Formula  Symmetry  Case  Method  Remark  Result
fluorinated (001) surface of monoclinic HfO₂ with a bridging F coverage of 7.6 nm⁻²  -  C atom (bonded to 3 H and Si; one of 3 alike) of intact adsorbed SiMe3(NMe2), 0.95 nm⁻² coverage  PBEsol ΔSCF on r2SCAN+rVV10 geometries  not checked against measurements; one of several forms of this termination; the surface is metastable, as it has a lower form  C 1s core-level shift relative to C bonded to 3 H and one Si in gas-phase SiMe3(NMe2) -0.09 eV
amorphous indium gallium zinc oxide with an atomic ratio of In:Ga:Zn = 1:1:4  -  Zn atom (bonded to 4 O; 3.19 Å from the defect) at an O vacancy with one H 2.9 Å away (charge -1; as H on metal; the missing O was bonded to 4 Zn; the metals nearest to the vacant site are Zn at 1.1 Å, Zn at 1.6 Å, Zn at 2.2 Å, Zn at 3.2 Å and Zn at 3.3 Å)  LAK on r2SCAN geometries  such values missed their lab check; a learned potential made the glass; metals trap two of the electrons, and in HSE06 such forms are almost never as stable as charge +1; includes a lasting rearrangement of the glass  C_Q (e²qQ/h) of ⁶⁷Zn 21.5 MHz
clean (0001) face of Al₂O₃ in the alpha phase  -  C atom (bonded to 3 H and N; C-N 1.49 Å; one of 2 alike) of intact adsorbed Ta(NMe2)5, 0.73 nm⁻² coverage  PBEsol ΔSCF on r2SCAN+rVV10 geometries  not checked against measurements; partly dissociated, with a bond stretched by over 18%; at best metastable, as a reacted form is lower  core-level C 1s binding-energy shift relative to C bonded to 3 H and N in gaseous Ta(NMe2)5 -0.30 eV
the reactant complex of the gas-phase oxidative addition Rh(C2H4)Cp + HF → RhH(C2H4)CpF  -  singlet  PBE0-D3(BJ)//ωB97X-D3(BJ)  not checked against measurements  relative enthalpy ΔH at 298 K (isolated reactants taken as zero) -23.0 kJ/mol
gaseous Zr(SiMe3)(OMe)3  -  name: trimethoxo(trimethylsilyl)zirconium  ωB97M-V//ωB97X-D3(BJ)  not checked against measurements  VIE 7.54 eV; ionization energy (adiabatic) 6.87 eV
amorphous Ga-Zn oxide (Ga:Zn = 2:1)  -  O atom (neighbours Ga at 1.87 Å (which has 4 O), Ga at 1.87 Å (4 O), Zn at 1.92 Å (4 O); 3.9 Å from the defect) at an O vacancy (charge 0; the missing O was bonded to 3 Ga; nearest metals Ga at 1.4 Å, Ga at 2.2 Å, Ga at 2.8 Å, Zn at 3.3 Å and Ga at 3.3 Å)  LAK with a full core hole on r2SCAN geometries  such values missed their lab check; a learned potential made the glass  ΔE_onset (O K-edge XAS, relative to the same atom without the defect) 0.44 eV; defect-induced shift of the same atom's O K-edge absorption centroid 0.01 eV
ordered Hf₀.₅Zr₀.₅O₂  Pc  substitutional Rh on the Hf site, polar orthorhombic phase, Hf and Zr in alternate (001) planes, charge 0, spin 1/2, about C1 symmetry, nucleus: Hf with 7 O at 2.02 to 2.35 Å, 3.44 Å from the atom with the most spin  HSE06  -  site spin magnetisation (Voronoi-cell integration) 0.000 electrons; d-projected spin magnetization within the atom's PAW sphere -0.001 electrons
4H-SiC  P63mc  As on Si's site next to Cl on C's site, in its lowest form at each charge  r²SCAN  not checked against measurements  relaxation volume for q = +2, EF at the VBM 15.4 Å3; V_rel (q = +2, EF = CBM) 16.1 Å3; dE_f/dε_∥ ((001) biaxial strain, tension positive, charge state +2, EF = E_VBM) -476 meV/%; rate of change of the formation energy with uniaxial-stress tensile strain along [100], q = +2, Fermi energy at the valence band edge, lowest value over orientations -200 meV/%; max. dE_f/dε over orientations (uniaxial stress ∥ [100], tensile ε > 0, q = +2, EF = E_VBM) -172 meV/%